[rev-vdW-DF2] MoOCl4 on Si-terminated tetragonal MoSi2(112) with 6.5 CH3 nm⁻² preadsorbed, slab cell with a surface area of 1.24 nm² (remark: the surface itself rearranges; the layer rearranges into a higher form than its reference, and a lower one may exist; an adsorbed state may be short-lived; the layer has a lower arrangement that the search missed; may include a further rebuilding of the surface): intra-adsorbate Mo–O bond length = 2.09 Å
[r²SCAN with HSE06 band edges] MgZn3Se4 [P-43m], Hf on Mg's site, an ordered alloy, with the pure elements as reservoirs (remark: not checked against measurements): formation energy for E_F in the middle of the band gap = 0.97 eV, favored charge state for the Fermi level at the gap center = 2 e
[PBEsol on r²SCAN geometries] RuSi (ruthenium monosilicide) [Pm-3m, #221], Be_Si center, rich limits from the elemental reference phases or the onset of spontaneous vacancy formation, neglecting secondary compound phases (remark: not checked against measurements; may not be converged with the cell's size): solution energy of Be under Ru-rich conditions, relative to bulk Be = -1.10 eV, solution energy of Be under Si-rich conditions, relative to bulk Be = -0.18 eV
[HSE06 (relaxed in HSE06)] Cl on O's site in amorphous Ga-Zn oxide (Ga:Zn = 1:5) (remark: a learned potential made the glass; not checked against measurements): std. dev. of ΔE_r among sites (O vacancy filling, reactant ½Cl2, charge state +2 to +1, Fermi level at the CB minimum) = 0.72 eV
[RPBE//rev-vdW-DF2] reaction HfCp2Cl2(g) + SiH3CH3(g) → HfSi(s) + 15/7 CpH(g) + 2/7 CH4(g) + 2 HCl(g) (remark: this method missed its lab check, putting depositions too far uphill): ΔE_elec of reaction = 3.57 eV, Gibbs reaction energy at 200 °C, all gases at 1 bar each = 1.88 eV, Gibbs reaction energy at 300 °C, all gases at 1 bar each = 1.55 eV, Gibbs reaction energy at 400 °C, all gases at 1 bar each = 1.22 eV
[ωB97M-V/SMD//B3LYP-D4] acid-assisted Si–H hydrolysis of SiF3-H in water (acid: H3O⁺), 3 extra explicit H2O, [etchant] = 1 M, associative pathway (remark: this method missed its lab check; probably too high, as the hydronium must stay beside the bond): effective activation Gibbs energy at 25 °C (maximum rise above the lowest preceding minimum, reactants included) = 105.3 kJ/mol, log10 of the pseudo-first-order Eyring rate constant per bond in s⁻¹ at 25 °C and 1 mol/L etchant = -5.7, log k_2 (Eyring, per bond, k_2 in M⁻¹ s⁻¹, 25 °C, infinite dilution) = -5.7
[r²SCAN+rVV10] Be-doped tetragonal (P42/nmc) HfO2 with Be on 3.12% of cation sites and compensating vacancies on 1.56% of O sites, coherent with the (111) plane of the polar phase at 0% biaxial strain, in its own most stable orientation, one SQS supercell (Hf31BeO63) (remark: this method missed its lab check; the tetragonal cell is distorted, and is tetragonal only on average): energy relative to the polar orthorhombic Pca2_1 film = 32.7 meV per formula unit
[r²SCAN+rVV10] α-cristobalite SiO2(101) with 4.9 OCH3 per nm², etch step (*O)3Si(OCH3) + HF(g) + NH3(g) → (*O)3SiF + CH3OH(g) + NH3(g) (HF replacing OCH3, with NH3 as the proton's relay), 1.63 nm² cell: E_coads(with ZPE) − E_coads(without ZPE) for both molecules before reaction = 0.17 eV, zero-point energy correction to the reaction energy from separated reactants to separated products = 0.05 eV
[PBEsol] La,Mo-codoped polar orthorhombic ZrO2 (Pca2₁) with 12.5% La and 6.25% Mo on the cation sites, zero external stress, single Zr26La4Mo2O64 SQS cell, concerted ferroelectric switching by O migration across the cation layers via Pbcm (remark: not checked against measurements): energy barrier for polarization reversal = 142.3 meV per formula unit, E_reversed − E_initial (dopants fixed in place) = 0.3 meV per formula unit, ½ΔP on switching, c-axis component = 74.7 μC/cm2
[LDA] polar orthorhombic (Pca21) Hf0.5Zr0.5O2 with N on 3.12% of the anion sites and compensating vacancies on 1.56% of the O sites, clamped to the polar phase's (111) plane at +2% biaxial strain, in its own lowest orientation, one quasi-random Hf16Zr16O61N2 cell (remark: not checked against measurements): computed energy band gap (counting any defect levels) = 3.27 eV
[HISS] missing O atom near the interface of a HfO2 film on Ge(001), 1.2 Å into the amorphous HfO2 from interface 1, the upper (001) face of Ge against HfO2, at a site bonded to 1 Ge + 1 Hf (remark: one site in one model; one charge is only metastable; includes a wider rearrangement of the stack; the defect moves or rebonds away from this site; not converged with the cell's size; a lower structure may be missing; the same calculation in HSE06 missed its lab check): defect level (+2/+1) above E_V of germanium = 3.37 eV, defect level (+2/0) above E_V of germanium = 1.96 eV
[r²SCAN] orthorhombic lead zirconate, Sc_Zr center: unpaired-electron count n_unp at a net charge of 0 = 1, unpaired-electron count n_unp at a net charge of -1 = 0.0
[HSE06 ΔSCF] GaN(1-100)–SiO2 interface structure, N atom (bonded to 1 Si at 1.76 Å and 3 Ga at 1.92 to 2.02 Å; 2.0 Å from the defect's centre; 0.9 Å into the GaN from the interface) at a Ga dangling bond (backed by three N) (charge 0; spin moment 1 μB; 0.6 Å into the GaN from the interface) in a stack (remark: atoms' shifts narrowly missed their lab check; one small model of the interface; the mean of any spin-split line): N 1s binding energy shift referenced to the average in the interior of defect-free GaN = -0.08 eV
[harmonic transition-state theory on RPBE//rev-vdW-DF2] elementary step *Al(N(CH3)3) → *Al + *N(CH3)3 over Pt(111): log10 k_f(200 °C) in s⁻¹ = -2.2, log10 k_f(300 °C) in s⁻¹ = 0.5, log10 k_f(400 °C) in s⁻¹ = 2.4, 300 °C reverse rate constant per site at unit coverages, log10(k/s⁻¹) = 11.5
[HSE06] GaN (gallium nitride), Li_Ga-Li_i, charge-state-specific ground-state geometry (remark: not checked against measurements): lowest principal elastic dipole moment at charge 0 (positive sign: defect expands the lattice) = 4.2 eV, intermediate eigenvalue of the elastic dipole tensor in charge state 0 (positive for lattice expansion) = 7.3 eV, largest eigenvalue of the defect force-dipole tensor at charge 0 (positive when the defect expands the lattice) = 10.0 eV
[HSE06 on r²SCAN+rVV10 geometries] antipolar orthorhombic (Pbca) HfO2 with Gd on 6.25% of the cation sites and compensating vacancies on 1.56% of the O sites, clamped to the polar phase's (111) plane at +2% biaxial strain, in its own lowest orientation, one quasi-random Hf30Gd2O63 cell (remark: not checked against measurements): energy relative to the polar orthorhombic Pca2_1 film = -8.1 meV per formula unit
[RPBE ΔSCF on r²SCAN+rVV10 geometries] clean (0001) surface of ruthenium, O atom (bonded to C and Si, and to Ru of the surface; one of 2 alike) of intact adsorbed (3-aminopropyl)triethoxysilane, θ = 0.63 nm⁻² (remark: its lab check passed, but had no case like this): O 1s binding energy (referenced to the Fermi level, calibrated to one measured line) = 532.78 eV
[RPBE] N at the Σ19 (116)[1-10] symmetric tilt grain boundary in bcc W, 0.62 nm² per solute atom (remark: only its sign in r2SCAN was checked against measurements): change in ideal work of separation per segregant atom, Rice-Wang thermodynamic model, segregant remaining at its as-fractured site (negative if embrittling) = -0.49 eV
[LAK on r²SCAN geometries] GaP (F-43m) with Si replacing 3.12% of the Ga atoms (7.7×10²⁰ cm⁻³), periodic dopants in charge state q = 0, undoped lattice parameters from r2SCAN, w/o SOC (remark: not checked against measurements): E_F relative to the CB edge (undoped host, rigid bands, equal number of added electrons) = 0.212 eV, DOS at the Fermi level in the rigid-band approximation (undoped host, same electron density) = 5.9e+21 per eV per cm³
[r²SCAN ΔSCF on r²SCAN+rVV10 geometries] beta-Si3N4 (0001) (clean surface), C atom (bonded to 2 H, N and C; C-N 1.50 Å, C-C 1.52 Å) of intact adsorbed Hf(NEtMe)4, θ = 0.67 nm⁻² (remark: its lab check passed, but had no case like this; the surface is metastable, as it has a lower form; partly dissociated, with a bond stretched by over 18%): E_B(C 1s) (adsorbate-free surface E_vac = 0, calibrated to one experimental line) = 290.63 eV
[r²SCAN + Landauer transport] Ti at the Σ9 symmetric tilt GB in bcc Mo with boundary plane (221) and tilt axis [1-10], solute in place of Mo, solute density per area 3.36 nm⁻² (remark: this method missed its lab check on pure metals' clean boundaries; may not be converged): impurity-induced excess boundary resistance (resistance × area) = -0.077 fΩ m², areal resistance = 0.816 fΩ m², mean electron reflection probability = 49.5 %, ballistic Landauer conductance per unit area = 0.6059 ×10¹⁵ S/m²
[transition-state theory on RPBE//r²SCAN+rVV10] hydroxyl-terminated α-Al2O3(0001), 15.3 bridging OH per nm², reaction O-AlMeCl* + O3 → O-AlCl(OOOMe)* (oxidant's insertion; following O-H* + AlMe2Cl → O-AlMeCl* + CH4; the grafted Al is bonded to one O and two OH of the surface), in-plane supercell area 1.37 nm² (remark: not checked against measurements; a barrierless path may exist; a higher saddle may lie on the way; its electronic state is in doubt; one determinant describes ozone poorly; the saddle covers only a later part of the step): log10[k(100 °C)/s⁻¹], starting from the first state of the path = 9.8, log10[k(200 °C)/s⁻¹], starting from the first state of the path = 10.1, log10[k(300 °C)/s⁻¹], starting from the first state of the path = 10.4, log10[k(400 °C)/s⁻¹], starting from the first state of the path = 10.5
[HSE06] monoclinic hafnium oxide [P21/c, #14], Sc_Hf-Zr_Hf, charge 0, spin 1/2, about C1 symmetry, nucleus: Hf with 7 O at 2.03 to 2.21 Å, 2.14 Å from the atom with the most spin (remark: the isotropic part lacks core polarization): principal component of A(¹⁷⁷Hf) with the smallest absolute value = -17.6 MHz, hafnium-177 hyperfine interaction tensor eigenvalue with the middle absolute value = -18.7 MHz, ¹⁷⁷Hf principal hyperfine coupling constant (largest in magnitude) = -20.6 MHz
[r²SCAN+rVV10] isolated Al adatom on F-terminated TiN(111) (a full F monolayer in place of the next N layer), unreacted with the surface (remark: this method missed its lab check; the intact adatom is only metastable; an idealized termination): energy released on adsorbing a free atom from vacuum (positive if exothermic) = 1.08 eV